Task: estimate the BLYP result for YAlF6 (Fm-3m) (+1.5% biaxial strain in the (001) plane).
Answer: low-frequency dielectric constant 5.8

Task: estimate the GGA-PBEsol result for hexagonal BaBr2 (P-62m) (+3% uniaxial strain along [1-100]).
Answer: low-frequency dielectric constant 12.4

Task: estimate the GGA-PBEsol result for rhombohedral LiScAlBiO6 (R3, no. 146).
Answer: low-frequency dielectric constant 15.4

Q: What does GGA-PBEsol give for orthorhombic La4O4TeS (Cmmm, no. 65)?
A: The low-frequency dielectric constant is 40.3.